Computed values

gas-phase reaction Pt(guan)2 → Pt(guan) + guan, guan: N,N'-diisopropyl-2-dimethylamidoguanidinato
functional: a collision-limit estimate on PBE0-D3(BJ)
remark: not checked against measurements
log₁₀ of the upper-bound high-pressure-limit rate coefficient in s⁻¹ at 200 °C: -27.0
log₁₀ of the upper-bound high-pressure-limit rate coefficient in s⁻¹ at 300 °C: -18.4
log₁₀ of the upper-bound high-pressure-limit rate coefficient in s⁻¹ at 400 °C: -12.3

gas-phase reaction HfCpCl3 → HfCpCl2 + Cl
functional: a collision-limit estimate on ωB97M(2)//PBE0-D3(BJ)
remark: not checked against measurements
log₁₀ of the upper-bound high-pressure-limit rate coefficient in s⁻¹ at 200 °C: -36.0
log₁₀ of the upper-bound high-pressure-limit rate coefficient in s⁻¹ at 300 °C: -26.6
log₁₀ of the upper-bound high-pressure-limit rate coefficient in s⁻¹ at 400 °C: -20.0

gas-phase reaction In(NMe2)(OiPr)2 → In(NMe2)(OiPr) + OiPr
functional: a collision-limit estimate on r2SCAN-D4//PBE0-D3(BJ)
remark: not checked against measurements
log₁₀ of the upper-bound high-pressure-limit rate coefficient in s⁻¹ at 200 °C: -9.0
log₁₀ of the upper-bound high-pressure-limit rate coefficient in s⁻¹ at 300 °C: -3.8
log₁₀ of the upper-bound high-pressure-limit rate coefficient in s⁻¹ at 400 °C: -0.2

gas-phase reaction NHBr2 → NBr2 + H
functional: a collision-limit estimate on CCSD(T)//PBE0-D3(BJ)
remark: not checked against measurements
log₁₀ of the upper-bound high-pressure-limit rate coefficient in s⁻¹ at 200 °C: -21.8
log₁₀ of the upper-bound high-pressure-limit rate coefficient in s⁻¹ at 300 °C: -15.1
log₁₀ of the upper-bound high-pressure-limit rate coefficient in s⁻¹ at 400 °C: -10.4

gas-phase reaction HfCl4(NH3) → HfCl4 + NH3
functional: a collision-limit estimate on CCSD(T)//PBE0-D3(BJ)
remark: not checked against measurements
log₁₀ of the upper-bound high-pressure-limit rate coefficient in s⁻¹ at 200 °C: 6.5
log₁₀ of the upper-bound high-pressure-limit rate coefficient in s⁻¹ at 300 °C: 8.3
log₁₀ of the upper-bound high-pressure-limit rate coefficient in s⁻¹ at 400 °C: 9.5

gas-phase reaction SiH2(NMe2)2 → SiH(NMe2)2 + H
functional: a collision-limit estimate on CCSD(T)//PBE0-D3(BJ)
remark: not checked against measurements
log₁₀ of the upper-bound high-pressure-limit rate coefficient in s⁻¹ at 200 °C: -25.6
log₁₀ of the upper-bound high-pressure-limit rate coefficient in s⁻¹ at 300 °C: -18.1
log₁₀ of the upper-bound high-pressure-limit rate coefficient in s⁻¹ at 400 °C: -12.8

gas-phase reaction SnMe3(hfac) → SnMe3 + hfac, hfac: hexafluoroacetylacetonato
functional: a collision-limit estimate on ωB97M-V//PBE0-D3(BJ)
remark: not checked against measurements
log₁₀ of the upper-bound high-pressure-limit rate coefficient in s⁻¹ at 200 °C: -19.4
log₁₀ of the upper-bound high-pressure-limit rate coefficient in s⁻¹ at 300 °C: -12.5
log₁₀ of the upper-bound high-pressure-limit rate coefficient in s⁻¹ at 400 °C: -7.7

the gas-phase reaction In(dmamp)3 → In(dmamp)2 + dmamp, dmamp: 1-dimethylamino-2-methyl-2-propoxo
functional: a collision-limit estimate on ωB97M-V//PBE0-D3(BJ)
remark: not checked against measurements
log₁₀ of the upper-bound high-pressure-limit rate coefficient in s⁻¹ at 200 °C: -17.5
log₁₀ of the upper-bound high-pressure-limit rate coefficient in s⁻¹ at 300 °C: -10.4
log₁₀ of the upper-bound high-pressure-limit rate coefficient in s⁻¹ at 400 °C: -5.5

gas-phase reaction PtCl2(tmeda) → PtCl2 + tmeda, tmeda: tetramethylethylenediamine
functional: a collision-limit estimate on ωB97M-V//PBE0-D3(BJ)
remark: not checked against measurements; spin-orbit coupling is treated only roughly
log₁₀ of the upper-bound high-pressure-limit rate coefficient in s⁻¹ at 200 °C: -14.9
log₁₀ of the upper-bound high-pressure-limit rate coefficient in s⁻¹ at 300 °C: -8.9
log₁₀ of the upper-bound high-pressure-limit rate coefficient in s⁻¹ at 400 °C: -4.7

the gas-phase reaction Mg(NiPr2)2 → Mg(NiPr2) + NiPr2
functional: a collision-limit estimate on ωB97M-V//PBE0-D3(BJ)
remark: not checked against measurements
log₁₀ of the upper-bound high-pressure-limit rate coefficient in s⁻¹ at 200 °C: -14.5
log₁₀ of the upper-bound high-pressure-limit rate coefficient in s⁻¹ at 300 °C: -8.4
log₁₀ of the upper-bound high-pressure-limit rate coefficient in s⁻¹ at 400 °C: -4.1

gas-phase reaction [La(SH)3]2 → 2 La(SH)3
functional: a collision-limit estimate on PBE0-D3(BJ)
remark: not checked against measurements
log₁₀ of the upper-bound high-pressure-limit rate coefficient in s⁻¹ at 200 °C: -9.6
log₁₀ of the upper-bound high-pressure-limit rate coefficient in s⁻¹ at 300 °C: -4.4
log₁₀ of the upper-bound high-pressure-limit rate coefficient in s⁻¹ at 400 °C: -0.8

gas-phase reaction TeMe → Te + Me
functional: a collision-limit estimate on ωB97M(2)//PBE0-D3(BJ)
remark: not checked against measurements; spin-orbit coupling is treated only roughly
log₁₀ of the upper-bound high-pressure-limit rate coefficient in s⁻¹ at 200 °C: -9.6
log₁₀ of the upper-bound high-pressure-limit rate coefficient in s⁻¹ at 300 °C: -5.1
log₁₀ of the upper-bound high-pressure-limit rate coefficient in s⁻¹ at 400 °C: -2.0